## amorphous InGaZnO4 of low density (4.75 g/cm³), Zn atom (neighbours O at 1.92, 1.94, 1.95 and 2.25 Å; H at 1.78 Å; nearest metal Zn at 2.92 Å; 1.78 Å from the defect) at interstitial H (charge 0; as H on metal; nearest metals Zn at 1.8 Å, Zn at 1.8 Å, In at 2.7 Å, Ga at 2.9 Å and In at 3.1 Å)
LAK on r2SCAN geometries results
remark: a learned potential made the glass; the structure isn't a minimum in HSE06; this form is never the stable one in HSE06
net s spin on the atom (in its PAW sphere): -0.014 electrons
net p spin on the atom (in its PAW sphere): -0.006 electrons
net d spin on the atom (in its PAW sphere): 0.093 electrons

## amorphous GaZnO_x (Ga/Zn = 1/1), O atom (neighbours Ga at 1.82 Å (which has 4 O), Zn at 1.88 Å (4 O), Zn at 1.93 Å (4 O); 2.53 Å from the defect) at an O vacancy holding two H (charge +1; as two H on metals; the missing O was bonded to 2 Ga and 1 Zn; nearest metals Ga at 2.0 Å, Zn at 2.0 Å, Ga at 2.4 Å, Zn at 3.1 Å and Ga at 3.2 Å)
HSE06 on r2SCAN geometries results
remark: a learned potential made the glass; the structure isn't a minimum in HSE06; this form is never the stable one in HSE06
net s spin on the atom (in its PAW sphere): 0.003 electrons
net p spin on the atom (in its PAW sphere): 0.060 electrons

## amorphous In-Ga-Zn-O (In:Ga:Zn = 1:1:2), Zn atom (neighbours O at 1.93, 1.94 and 2.23 Å; nearest metal Zn at 2.61 Å; 1.74 Å from the defect) with the most spin in its sphere at an O vacancy (charge +1; the missing O was bonded to 1 In, 1 Ga and 2 Zn; nearest metals Zn at 1.7 Å, Zn at 2.0 Å, In at 2.3 Å, Ga at 2.9 Å and Ga at 3.7 Å)
HSE06 on r2SCAN geometries results
remark: a learned potential made the glass; this form is never the stable one in HSE06
net s spin on the atom (in its PAW sphere): 0.084 electrons
net p spin on the atom (in its PAW sphere): 0.066 electrons
net d spin on the atom (in its PAW sphere): 0.005 electrons

## amorphous In-Zn oxide (In:Zn = 1:2), Zn atom (neighbours O at 1.98, 2.02, 2.03 and 2.26 Å; H at 1.71 Å; nearest metal Zn at 3.05 Å; 1.71 Å from the defect) at an O vacancy holding two H (charge +1; as two H on metals; the missing O was bonded to 1 In and 3 Zn; nearest metals Zn at 1.7 Å, In at 1.9 Å, Zn at 2.2 Å, Zn at 2.7 Å and In at 3.2 Å)
HSE06 on r2SCAN geometries results
remark: a learned potential made the glass; this form is never the stable one in HSE06
net s spin on the atom (in its PAW sphere): -0.001 electrons
net p spin on the atom (in its PAW sphere): 0.007 electrons
net d spin on the atom (in its PAW sphere): 0.032 electrons

## amorphous In-Ga-Zn-O (In:Ga:Zn = 3:1:2), In atom (neighbours O at 2.05, 2.08, 2.20 and 2.29 Å; nearest metal In at 3.23 Å; 1.92 Å from the defect) with the most spin in its sphere at an O vacancy (charge +1; the missing O was bonded to 2 In and 1 Ga; nearest metals In at 1.9 Å, In at 2.1 Å, Ga at 2.3 Å, In at 3.3 Å and In at 3.7 Å)
HSE06 on r2SCAN geometries results
remark: a learned potential made the glass; it may ionize in a larger cell; this form is never the stable one in HSE06
net s spin on the atom (in its PAW sphere): 0.064 electrons
net p spin on the atom (in its PAW sphere): 0.056 electrons
net d spin on the atom (in its PAW sphere): 0.015 electrons

## amorphous In-Ga-Zn-O (In:Ga:Zn = 1:3:2), In atom (neighbours O at 2.12, 2.16, 2.22, 2.24 and 2.35 Å; nearest metal Zn at 3.05 Å; 1.95 Å from the defect) with the most spin in its sphere at an O vacancy (charge +1; the missing O was bonded to 1 In and 2 Zn; nearest metals In at 2.0 Å, Zn at 2.0 Å, Zn at 2.5 Å, In at 3.4 Å and In at 3.4 Å)
DFT (r2SCAN) results
remark: a learned potential made the glass; this form is never the stable one in HSE06
net s spin on the atom (in its PAW sphere): 0.103 electrons
net p spin on the atom (in its PAW sphere): 0.073 electrons
net d spin on the atom (in its PAW sphere): 0.010 electrons

## amorphous In-Ga-Zn-O (In:Ga:Zn = 5:1:6), H atom (neighbours Zn at 1.59 Å (which has 3 O), Zn at 1.70 Å (3 O); nearest O at 2.48 and 2.75 Å) at an O vacancy holding one H (charge 0; as H on metal; the missing O was bonded to 3 In and 1 Zn; nearest metals Zn at 1.9 Å, In at 2.5 Å, Zn at 2.6 Å, In at 2.6 Å and In at 2.8 Å)
DFT (r2SCAN) results
remark: a learned potential made the glass; the structure isn't a minimum in HSE06; it may ionize in a larger cell; this form is never the stable one in HSE06
net s spin on the atom (in its PAW sphere): 0.003 electrons

## amorphous In-Ga-Zn-O (In:Ga:Zn = 3:2:1), O atom (neighbours Ga at 1.83 Å (which has 3 O), Ga at 2.10 Å (6 O), In at 2.17 Å (4 O), In at 2.36 Å (6 O); 3.2 Å from the defect) at an O vacancy (charge +1; the missing O was bonded to 1 In, 2 Ga and 1 Zn; nearest metals In at 2.0 Å, Ga at 2.0 Å, Zn at 2.5 Å, Ga at 2.5 Å and Ga at 3.5 Å)
LAK on r2SCAN geometries results
remark: a learned potential made the glass; this form is never the stable one in HSE06
net s spin on the atom (in its PAW sphere): 0.004 electrons
net p spin on the atom (in its PAW sphere): 0.066 electrons

## a-Ga2O3, Ga atom (neighbours O at 1.85, 1.85 and 1.87 Å; H at 1.59 Å; nearest metal Ga at 2.98 Å; 1.59 Å from the defect) at an O vacancy holding two H (charge +1; as one H on metal and a hydroxyl; the missing O was bonded to 3 Ga; nearest metals Ga at 1.9 Å, Ga at 1.9 Å, Ga at 2.5 Å, Ga at 3.3 Å and Ga at 3.5 Å)
LAK on r2SCAN geometries results
remark: a learned potential made the glass; this form is never the stable one in HSE06
net s spin on the atom (in its PAW sphere): 0.006 electrons
net p spin on the atom (in its PAW sphere): 0.006 electrons
net d spin on the atom (in its PAW sphere): 0.000 electrons

## amorphous In-Ga-Zn-O (In:Ga:Zn = 1:3:6), Zn atom (neighbours O at 1.92, 2.03 and 2.06 Å; H at 1.70 Å; nearest metal Zn at 3.16 Å; 1.7 Å from the defect) at an O vacancy holding one H (charge 0; as H on metal; the missing O was bonded to 4 Zn; nearest metals Zn at 2.0 Å, Zn at 2.0 Å, Zn at 2.0 Å, Zn at 2.2 Å and Zn at 3.2 Å)
LAK on r2SCAN geometries results
remark: a learned potential made the glass; it may ionize in a larger cell; this form is never the stable one in HSE06
net s spin on the atom (in its PAW sphere): 0.007 electrons
net p spin on the atom (in its PAW sphere): 0.009 electrons
net d spin on the atom (in its PAW sphere): 0.004 electrons

## amorphous In-Ga-Zn-O (In:Ga:Zn = 1:2:1), Ga atom (neighbours O at 1.80, 1.85 and 1.89 Å; nearest metal Ga at 2.83 Å; 1.79 Å from the defect) with the most spin in its sphere at an O vacancy (charge +1; the missing O was bonded to 3 Ga; nearest metals Ga at 1.8 Å, Ga at 1.8 Å, Ga at 2.4 Å, Ga at 3.3 Å and Zn at 3.4 Å)
HSE06 on r2SCAN geometries results
remark: a learned potential made the glass; this form is never the stable one in HSE06
net s spin on the atom (in its PAW sphere): 0.065 electrons
net p spin on the atom (in its PAW sphere): 0.090 electrons
net d spin on the atom (in its PAW sphere): 0.013 electrons

## amorphous In-Ga-Zn oxide (In:Ga:Zn = 2:1:2), O atom (neighbours Ga at 1.89 Å (which has 3 O), Zn at 2.04 Å (4 O), In at 2.13 Å (4 O), In at 2.46 Å (6 O); 2.41 Å from the defect) at an O vacancy (charge +1; the missing O was bonded to 1 In, 1 Ga and 1 Zn; nearest metals Ga at 1.8 Å, Zn at 1.9 Å, In at 2.4 Å, Zn at 3.3 Å and Zn at 3.4 Å)
DFT (r2SCAN) results
remark: a learned potential made the glass; this form is never the stable one in HSE06
net s spin on the atom (in its PAW sphere): 0.004 electrons
net p spin on the atom (in its PAW sphere): 0.059 electrons

## amorphous In-Ga-Zn-O (In:Ga:Zn = 2:1:3), O atom (neighbours Zn at 1.96 Å (which has 4 O), Zn at 1.98 Å (4 O), Zn at 2.15 Å (4 O), In at 2.22 Å (6 O); H at 2.28 Å; 2.28 Å from the defect) at interstitial H (charge 0; as H on metal; nearest metals Zn at 1.7 Å, In at 2.0 Å, Zn at 2.8 Å, Zn at 2.9 Å and Zn at 3.0 Å)
LAK on r2SCAN geometries results
remark: a learned potential made the glass; the structure isn't a minimum in HSE06; this form is never the stable one in HSE06
net s spin on the atom (in its PAW sphere): 0.005 electrons
net p spin on the atom (in its PAW sphere): 0.143 electrons

## amorphous In-Ga-Zn-O (In:Ga:Zn = 4:1:1), In atom (neighbours O at 2.04, 2.07, 2.10, 2.12 and 2.23 Å; nearest metal In at 3.19 Å; 2.45 Å from the defect) at an O vacancy (charge +1; the missing O was bonded to 3 In and 1 Zn; nearest metals In at 2.0 Å, In at 2.3 Å, Zn at 2.4 Å, In at 2.4 Å and Zn at 3.2 Å)
LAK on r2SCAN geometries results
remark: a learned potential made the glass; it may ionize in a larger cell; this form is never the stable one in HSE06
net s spin on the atom (in its PAW sphere): 0.002 electrons
net p spin on the atom (in its PAW sphere): -0.002 electrons
net d spin on the atom (in its PAW sphere): 0.000 electrons

## amorphous InGaO_x (In/Ga = 3/1), In atom (neighbours O at 2.04, 2.04, 2.06 and 2.20 Å; nearest metal Ga at 3.20 Å; 2.06 Å from the defect) at an O vacancy (charge +1; the missing O was bonded to 3 In and 1 Ga; nearest metals Ga at 1.9 Å, In at 2.1 Å, In at 2.4 Å, In at 2.5 Å and In at 3.7 Å)
HSE06 on r2SCAN geometries results
remark: a learned potential made the glass; this form is never the stable one in HSE06
net s spin on the atom (in its PAW sphere): 0.018 electrons
net p spin on the atom (in its PAW sphere): 0.022 electrons
net d spin on the atom (in its PAW sphere): 0.012 electrons

## amorphous GaZnO_x (Ga/Zn = 1/2), O atom (neighbours Ga at 1.85 Å (which has 4 O), Zn at 1.95 Å (4 O), Zn at 1.97 Å (4 O); 4.94 Å from the defect) at an O vacancy holding one H (charge 0; as H on metal; the missing O was bonded to 4 Zn; nearest metals Zn at 1.7 Å, Zn at 2.0 Å, Zn at 2.3 Å, Zn at 2.7 Å and Zn at 3.2 Å)
HSE06 on r2SCAN geometries results
remark: a learned potential made the glass; it may ionize in a larger cell; this form is never the stable one in HSE06
net s spin on the atom (in its PAW sphere): 0.008 electrons
net p spin on the atom (in its PAW sphere): 0.042 electrons